Computed values

WC predicts that NiCuAl2 (P2/m) has a density of states within about 0.2 eV of the Fermi level of 0.360 states/eV per atom and a mean Fermi velocity of 6.714 10⁵ m/s.

MACE-MPA-0 (machine-learned potential) predicts that hexagonal ordered Nb₀.₅Ta₀.₅N (No. 187) has a lowest optical phonon at the zone centre (negative if imaginary) of 145.7 cm⁻¹.

r2SCAN+D3(BJ) predicts that trigonal GeSnS₃Se (No. 156) has a lattice constant a of 3.580 Å, a lattice constant c of 11.92 Å, a density of 4.599 g/cm³, a mean distance to the nearest neighbour of 2.521 Å, a shortest distance from Ge to its first shell of neighbours of 2.459 Å and a longest distance from Ge to its first shell of neighbours of 2.461 Å.

PET-OMAD-S (machine-learned potential) gives Si3C2Ge (I-4m2) a lowest optical phonon at the zone centre (negative if imaginary) of 144.6 cm⁻¹.

HSE06@PBE predicts that monoclinic Ge₂OF₅ (No. 12) has a theoretical smallest direct gap of 5.418 eV.

PW91 gives a sheet of PbBi2Se4 (+3% uniaxial strain in its plane, at right angles to a shortest lattice vector) a hole mass (harmonic mean over directions) of 0.717 m_e.

DFT-PBEsol predicts that rhombohedral Pt₃TeSe₃S₂ (No. 146) has a lattice constant a of 6.469 Å, a density of 9.294 g/cm³ and a mean distance to the nearest neighbour of 2.470 Å.

PET-OMAD-S (machine-learned potential) gives tetragonal yttrium thiophosphate (No. 82) (remark: without LO-TO splitting) a highest zone-center phonon frequency of 539 cm⁻¹.

DFT-PBE gives Sn2HgSe3 (P-3m1) a density of 7.106 g/cm³, a mean distance to the nearest neighbour of 2.863 Å, a lattice constant a of 8.174 Å, a lattice constant c of 5.451 Å and a mean distance from the Sn site to its first shell of neighbours of 2.868 Å.

HSE06@PBE predicts that hexagonal cesium selenide (No. 194) has a theoretical smallest direct gap of 2.733 eV.

DFT-PBE gives tetragonal barium diselenide (No. 139) (remark: without LO-TO splitting) a highest zone-center phonon frequency of 263 cm⁻¹.

DFT-PBE gives monoclinic CaTiCd₄Sb₄ (No. 10) (+1.2% [010] uniaxial strain) a net magnetic moment of 0.2 μB per atom.

DFT-PBEsol gives hexagonal SrHfSi₃O₉ (No. 188) a hole mass (harmonic mean over directions) of 2.827 m_e.

DFT-PBE gives rhombohedral CdCuO₂ (No. 160) (+0.5% [0001] uniaxial strain) a density of states within about 0.2 eV of the Fermi level of 0.800 states/eV per atom, a mean Fermi velocity of 1.829 10⁵ m/s, a spin polarisation near the Fermi level of -33.13 %, a largest spin moment on one atom of 0.291 μB and an energy relative to the unstrained cell of 0.133 meV/atom.

DFT-PBE gives a 2D sheet of ScSbSTe₂ (remark: doubtful) an electron affinity of 4.5 eV.

DFT-r2SCAN predicts that TaMoS2Se2 (P-6m2) has a density of states within about 0.2 eV of the Fermi level of 0.424 states/eV per atom.